r²SCAN+rVV10 run on LaAt4 (space group P-1) finished: cell volume per atom = 46 Å³ per atom
r2SCAN meta-GGA run on CrSnS2 (space group C2/m) finished: cell volume per atom = 21 Å³ per atom
r2SCAN meta-GGA run on CsPa2F11 (space group Ibam) finished: cell volume per atom = 24 Å³ per atom
r²SCAN+rVV10 run on Sr5YTe6 (space group C2/m) finished: cell volume per atom = 35 Å³ per atom
r2SCAN meta-GGA run on BaPtZn2Ga (space group Imm2) finished: cell volume per atom = 22 Å³ per atom
r2SCAN meta-GGA run on CaPdZn2Si (space group Imm2) finished: cell volume per atom = 18 Å³ per atom
r2SCAN meta-GGA run on Cs2TiSnO4 (space group Pmmn) finished: cell volume per atom = 21 Å³ per atom
r2SCAN meta-GGA run on ZrTa2Fe3 (space group P4/mmm) finished: cell volume per atom = 15 Å³ per atom